Computed values

With DD-PBE0, we obtain for trigonal Sc$_2$InAl$_3$N$_6$ (P-3m1) a theoretical widest gap near the Fermi level of 2.281 eV and a theoretical gap between filled and empty levels of 2.281 eV.